Computed values

monoclinic C4H7BrAtNS2 in Cc was studied in r2SCAN+SOC, where its electron effective mass m* equals 3.47 mₑ. monoclinic Cd5Mg2STe6 in Cm (+1% strain applied along the [010] axis) was studied in r2SCAN, where its electron effective mass m* equals 0.14 mₑ.